DFT results

film of GaSb(100) [F-43m] on CuI(100) [F-43m], lattice match 2
functional: HSE
remark: not checked against measurements
band offset VBM(film) − VBM(substrate): 0.27 eV
band offset CBM(film) − CBM(substrate): -1.62 eV

LaRu₂ on Ge(110)
functional: r2SCAN with HSE06 band edges
remark: this method failed its lab check
electron injection barrier: 0.78 eV
hole injection barrier: -0.13 eV

film of BaTiO₃(11-20) [R3m] on Dy₂O₂Te(103) [I4/mmm]
functional: r2SCAN+rVV10 with HSE06 band edges
remark: 4f levels left out
band offset VBM(film) − VBM(substrate): -2.85 eV
band offset CBM(film) − CBM(substrate): -0.85 eV

Pt(111) [Fm-3m] covered by ZrO₂(101) [P4₂/nmc]
functional: r2SCAN+rVV10
remark: an idealized interface; this method failed its lab check
clamped-ion inverse interface capacitance: 0.0 m²/F
excess equivalent oxide thickness Δteq at fixed ionic positions: 0.0 Å

CuAu(101) on LiTaO3(11−20) (lithium niobate structure)
functional: r2SCAN+rVV10
equilibrium interface separation deq: 1.92 Å

HfSeS/MoSi₂N₄ bilayer
functional: r2SCAN+rVV10
adhesion energy: 16.77 meV/Å²
interface spacing: 3.319 Å
potential step due to the interface dipole: 0.094 eV

P213 RhSi(100) on Pnma Sr3SiO(010)
functional: r2SCAN+rVV10
shortest interfacial contact distance: 1.70 Å
interface dipole potential step ΔV: 2.42 eV

RhO2 on BP(001)
functional: r2SCAN with HSE06 band edges
remark: this method failed its lab check
electron injection barrier: 0.85 eV
hole injection barrier: 1.09 eV

amorphous Al₂O₃/La₃Cr interface
functional: r²SCAN
remark: a learned potential made the glass
work function of the separated electrode: 2.657 eV

F-43m CuBr(110) on P-4m2 AlInAs2(100) [zincblende (110)], fit 3
functional: r2SCAN+rVV10
remark: this method missed its lab check
band offset VBM(film) − VBM(substrate): 0.24 eV
band offset CBM(film) − CBM(substrate): -0.02 eV

F-43m CuBr(110) on I4/mmm Bi2O2Se(103)
functional: r2SCAN+rVV10
W_sep: 0.44 J/m2
shortest interfacial contact distance: 1.90 Å
interface dipole potential step ΔV: 0.99 eV

film of CaF₂(110) [Fm-3m] on CaBr₂(110) [Pnnm]
functional: r2SCAN+rVV10 with HSE06 band edges
band offset VBM(film) − VBM(substrate): -0.86 eV
band offset CBM(film) − CBM(substrate): 2.75 eV